First-principles data

We ran GGA-PBEsol on a film with its surfaces parallel to the (10-10) planes of MgSc₂SnO₆ (approximately 9 Å thick, indexed in the ordered unit cell, with In on the outermost Sc sites) and found that its conduction band minimum below the vacuum level is 4.91 eV.
We ran r²SCAN on the (11-20) face of RbNaHg₂Br₆ (R-3) (10.7 Å thin film) (remark: doubtful: the cells may differ in a second way, such as a distortion that only some of them made, so their differences needn't come from the stated change) and found that its conduction band minimum below the vacuum level is 3.93 eV.
We ran r2SCAN+rVV10 on the (110) surface of half-Heusler VRuSb (F-43m) (12.7 Å film) and found that its conduction band minimum below the vacuum level is 4.33 eV.
We ran r²SCAN on the (0 1 0) face of Fe₂Nb₂O₇ (C2/m) (12.1 Å thin film) and found that its conduction band minimum below the vacuum level is 4.11 eV.